DFT results

orthorhombic CoFe3 [No. 65] | DFT-r2SCAN | real part of the dielectric function at 633 nm: -4.2 | ε″(633 nm): 19
hexagonal N2PSiTi4 [No. 187] | DFT-r2SCAN | real part of the dielectric function at 633 nm: -1.9 | ε″(633 nm): 26
cubic AuInNiSc [No. 216] | DFT-r2SCAN | real part of the dielectric function at 633 nm: -4.6 | ε″(633 nm): 11
Mg3Rh2PtZn3 [P-62m] | DFT-r2SCAN | real part of the dielectric function at 633 nm: -4.1 | ε″(633 nm): 15